{"compound": "an O vacancy with added 2 H near the interface of monoclinic HfO2(001) on amorphous SiO2", "system": "5.9 Å into the monoclinic HfO2 from interface 1", "method": "HISS", "remark": "one site in one model; the passivant doesn't stay bonded at the defect; not checked against measurements", "binding energy (positive if bound) relative to 2 free H atoms (Fermi level at the VBM of monoclinic HfO2) [eV]": 10.70}
{"compound": "Ga vacancy with added 2 H near the interface of Si3N4 on the polar faces of Al0.25Ga0.75N", "system": "cation-polar (0001) Al0.25Ga0.75N/Si3N4 interface #1, site 3.2 Å into Al0.25Ga0.75N", "method": "HISS", "remark": "one site in one model; the defect moves or rebonds away from this site; not checked against measurements", "binding energy of 2 H atoms with respect to free atoms, positive for bound, Fermi level at the Al0.25Ga0.75N valence-band edge [eV]": 6.89}